| Formula | System | Method | Remark | Quadrupole coupling C_Q of ¹¹⁵In [MHz] |
|---|---|---|---|---|
| a-InGaZnO4 | In atom (bonded to 6 O; 3.87 Å from the defect) at interstitial H (charge -1; as a hydroxyl; nearest metals Zn at 2.3 Å, Ga at 2.3 Å, In at 2.6 Å, Ga at 2.7 Å and Ga at 3.2 Å) | HSE06 on r²SCAN geometries | such values missed their lab check, which had only other elements; a learned potential made the glass; it may ionize in a larger cell; metals trap two of the electrons, and in HSE06 such forms are almost never as stable as charge +1; includes a lasting rearrangement of the glass | 228 |